DFT results

At the r2SCAN+rVV10 level, a Cl atom (in C2H5Cl3Mo; bonded to Mo; accepting an H bond from O) of the adsorbed product of the step O-MoCl4* + BEt3 → O-MoEtCl3* + BEt2Cl (earlier: MoCl5 binds at O-H and loses Cl as HCl) on OH-terminated α-cristobalite SiO₂(101) bearing 4.9 single Si–OH groups per square nanometer (coverage 0.61 × 10¹⁴ cm⁻²) (remark: the product may have lower forms) shows a bond distance R(Cl–Mo) of 2.31 angstrom, a H···acceptor distance of the hydrogen bond accepted from O of 2.50 angstrom and a Δz above the uppermost heavy atom of the adsorbate-free surface of 2.3 angstrom.
According to r2SCAN+rVV10, a Cl atom (in Cl2MoO2; bonded to Mo; accepting an H bond from O; one of 2 alike) of reacted MoO2Cl2 (inserted into a surface Si-Si bond) on Si(100)-(2×1) with every dimer capped by one OH and one H, the OH groups aligned on one side of the row (coverage 0.85 × 10¹⁴ cm⁻²) (remark: other products may be lower) has a bond distance R(Cl–Mo) of 2.35 angstrom, a H···acceptor distance of the hydrogen bond accepted from O of 2.60 angstrom and a Δz above the uppermost heavy atom of the adsorbate-free surface of 1.2 angstrom.
According to r2SCAN+rVV10, a Cl atom (in Cl3MoO; bonded to Mo, and to Al of the surface; one of 3 alike) of the adsorbed product of the step MoOCl4 → MoOCl3* + Cl* on clean Al(111) (coverage 0.91 × 10¹⁴ cm⁻²) (remark: the product may have lower forms) has a bond distance R(Cl–Mo) of 2.47 angstrom, a distance from adsorbate Cl to the bonded surface Al atom of 2.34 angstrom and a Δz above the uppermost heavy atom of the adsorbate-free surface of 2.6 angstrom.